Simulation summary

β-Si3N4(0001) with 6.0 NH2 and 6.0 NH per nm², band of the symmetric Si-C stretch of CH3 bonded to Si (mixed with the symmetric Si-N stretch of NH bonded to two Si; 2 modes per cell) at the reacting site after the step N-H* + SiMe3(NMe2) → N-SiMe2(NMe2)* + CH4, 1.5 nm² cell / r2SCAN+rVV10 (remark: not checked against measurements; the product may have lower forms) / infrared intensity (per cell, field normal to the surface): 2.7 km/mol
α-quartz SiO2(0001) with 9.7 geminal silanols per nm², band of the Si-O stretch of O bonded to Hf and Si (mixed with the Hf-O stretch of O bonded to Hf and Si; one mode per cell) at the reacting site after the step O-H* + HfCl4 → O-HfCl3* + HCl, 1.4 nm² cell / r2SCAN+rVV10 (remark: not checked against measurements; the product may have lower forms) / infrared intensity (per cell, field normal to the surface): 170 km/mol
Si(001)-2×1 with all other surface sites capped by Cl, band of the Si-Si stretch of SiH bonded to two Cl and Si (mixed with the motion of the slab's own bonds; symmetric Si-Cl stretch of Cl bonded to Si; one mode per cell) at the reacting site after the step SiHCl3(g) → SiHCl2* + Cl* (at the two atoms of one dimer (bare Si and bare Si)), A_cell = 2.4 nm² / PBEsol (remark: not checked against measurements; the product may have lower forms; less sure, as it couples to atoms that were held; rough, from few k-points) / infrared intensity (per cell, summed over both in-plane directions): 0.9 km/mol
bare ruthenium (0001) substrate, band of the antisymmetric C-H stretch of CH3 bonded to O (2 modes per cell) at the reacting site before the step OMe* → H2C=O* + H* (earlier: OMe is adsorbed alone), A_cell = 1.0 nm² / rev-vdW-DF2 (remark: not checked against measurements) / infrared intensity (per cell, field normal to the surface): 0.0 km/mol
a-InGaZnO₄ terminated by OH at an areal density of 6.9 nm⁻², band of the bend of OH bonded to Ga (the lower in wavenumber of 2 such; one mode per cell) at the reacting site before the step O-HfCl3* + H2O → O-HfCl2(OH)* + HCl (earlier: HfCl4 binds at O-H and loses Cl as HCl), A_cell = 1.2 nm² / PBEsol (remark: not checked against measurements; one small patch, and a learned potential made the glass; other bonds also changed, which the equation doesn't show; rough, from few k-points) / infrared intensity (per cell, summed over both in-plane directions): 76 km/mol